| formula | symmetry | system | theory | calculated band gap [eV] |
|---|---|---|---|---|
| ZnAlSiN$_3$ | P2$_1$ | - | GW (G0W0@HSE06) | 5.59 |
| Sc2Se2Te | Immm | at 4 GPa | CAM-B3LYP | 3.53 |
| CsPb$_2$F$_5$ | I4/mmm | -0.8% [100] uniaxial strain | optB86b-vdW | 3.72 |
| ScGaAlN$_3$ | I4mm | -0.8% [001] uniaxial strain | PBE0 | 2.72 |